Calculated properties

| Compound | Space group | System | Theory | Result |
|---|---|---|---|---|
| defect chalcopyrite zinc thiogallate | No. 82 | Cl-on-S substitution, substituted fraction x = 1/20 | PBE0+D4 | calculated widest DOS gap near the Fermi level EF 2.154 eV; calculated occupied-unoccupied gap 1.603 eV; net μ_spin per cell 1 μ_B; maximum spin magnetic moment on a single atom 0.218 μ_B |
| NiPtSi2 | No. 31 | - | r2SCAN | E_form -0.57 eV/atom |